Calculated properties

When C4H7BrClNS2 (space group No. 9) is calculated with DFT-LDA, the theoretical min. direct gap is 2.371 eV.
We ran HSE06 hybrid DFT on Al2 As3 In3 Sb2 (space group No. 44) ((010) in-plane biaxial strain of +3%) and found that its theoretical min. direct gap is 0.353 eV.
When In5AlP5Sb (space group Pmm2) is calculated with M08-SO, the theoretical min. direct gap is 2.478 eV.
We ran CAM-B3LYP on ZnHfO3 (space group R3c) and found that its theoretical min. direct gap is 8.549 eV.